DFT results

According to r2SCAN meta-GGA, the ScTa4C4 (110) surface (#87) (Sc termination above TaC) has a vacuum work function of 2.72 eV.
According to r2SCAN meta-GGA, the A15 Nb3Ge (211) surface (#223) (Nb termination above NbGe) has a vacuum work function of 3.79 eV.
At the r2SCAN meta-GGA level, the CaAgAs (10-10) surface (#189) (Ag termination above As) shows a vacuum work function of 3.66 eV.
According to r2SCAN meta-GGA, the SrRhGe3 (101) surface (#107) (Sr termination above Ge and Rh) has a vacuum work function of 2.19 eV.
At the r2SCAN meta-GGA level, the MoAl5 (0001) surface (#150) (MoAl2 termination above 3 Al and Al) shows a vacuum work function of 4.23 eV.
At the r2SCAN meta-GGA level, the Ca5AuZn2 (101) surface (#140) (Ca termination above Ca and Zn) shows a vacuum work function of 2.70 eV.
At the r2SCAN meta-GGA level, the (11-21) surface of HoCuIn (P-62m) (ending in CuIn over Ho) shows a vacuum work function of 4.12 eV.
At the r2SCAN meta-GGA level, the Ti3B4 (101) surface (#71) (Ti termination above B and B) shows a vacuum work function of 3.77 eV.
According to r2SCAN meta-GGA, the RhPt4 (110) surface (#87) (Rh termination above Pt) has a vacuum work function of 4.72 eV.
According to r2SCAN meta-GGA, the (100) surface of Sc3RuZn2 (P4/mmm) (ending in 3 Sc over RuZn2) has a vacuum work function of 3.24 eV.
According to r2SCAN meta-GGA, the HoB12 (111) surface (#225) (3 B termination above Ho) has a vacuum work function of 4.74 eV. When HoB12 (phase not stated) is measured, the work function is 4.43 eV (compact sample, effective value at 1900 K, thermionic emission).
At the r2SCAN meta-GGA level, the (011) surface of SrZn2AlGe (Imm2) (ending in Sr over Al) shows a vacuum work function of 2.04 eV.
According to r2SCAN meta-GGA, the cubic VFeSb (100) surface (half a layer of Fe termination above VSb) has a vacuum work function of 3.59 eV.
According to r2SCAN meta-GGA, the (001) surface of ScTi5N4 (C2/m) (ending in half a plane of Ti over Ti and N) has a vacuum work function of 3.22 eV.
At the r2SCAN meta-GGA level, the La2NiIrZn4 (100) surface (#38) (half a layer of Zn termination above LaNi) shows a vacuum work function of 3.64 eV.
At the r2SCAN+rVV10 level, the anti-Th3P4-type Pr4Bi3 (211) surface (Pr termination above Pr and Bi) shows a vacuum work function of 2.60 eV.
According to r2SCAN meta-GGA, the GeSi64 (100) surface (#215) (7 Si (out of 8 Si) termination above GeSi8, 8 Si and 8 Si) has a vacuum work function of 4.87 eV.
According to r2SCAN meta-GGA, the AlCr5Se8 (111) surface (#216) (Cr termination above Al) has a vacuum work function of 3.69 eV.
At the r2SCAN meta-GGA level, the (10-14) surface of MgPdO3 (R3c) (ending in O over Mg) shows a vacuum work function of 5.28 eV.
At the r2SCAN meta-GGA level, the (10-11) surface of Mg2InN (P63/mmc) (ending in In over Mg and N) shows a vacuum work function of 3.52 eV.
At the r2SCAN meta-GGA level, the Mn3Al5 (101) surface (#139) (half a layer of Al termination above Al and Mn) shows a vacuum work function of 4.39 eV.
According to r2SCAN meta-GGA, the YCo3B2 (10-10) surface (#191) (YCo termination above B) has a vacuum work function of 3.93 eV.
According to r2SCAN meta-GGA, the Sc4AgGaAl2 (10-11) surface (#166) (half a layer of Ag termination above Sc) has a vacuum work function of 3.56 eV.
At the r2SCAN meta-GGA level, the (100) surface of Ti2Co6B (Fm-3m) (ending in half a plane of Co over 2 Ti) shows a vacuum work function of 4.31 eV.
At the r2SCAN meta-GGA level, the (100) surface of TiIr (P4/mmm) (ending in Ti over Ir) shows a vacuum work function of 3.80 eV.
According to r2SCAN meta-GGA, the (111) surface of HoAu (Pm-3m) (ending in half a plane of Au over Ho) has a vacuum work function of 3.08 eV.
According to r2SCAN meta-GGA, the Sc4Pd2CuGa (0001) surface (#166) (half a layer of Cu termination above Sc) has a vacuum work function of 3.11 eV.
At the r2SCAN meta-GGA level, the Mn5Ge (110) surface (#65) (Mn termination above Mn and Ge) shows a vacuum work function of 3.62 eV.
At the r2SCAN meta-GGA level, the Y2RuIrGa (011) surface (#44) (half a layer of Ga termination above Ru) shows a vacuum work function of 3.77 eV.
According to r2SCAN meta-GGA, the (001) surface of Nb4CuSi (P4/mcc) (ending in 4 Nb over CuSi) has a vacuum work function of 4.06 eV.
At the r2SCAN meta-GGA level, the Ba2InGa3Al4 (001) surface (#115) (Ba termination above Al) shows a vacuum work function of 1.95 eV.
At the r2SCAN meta-GGA level, the SrAu2Al3 (001) surface (#12) (Sr termination above Au) shows a vacuum work function of 2.63 eV.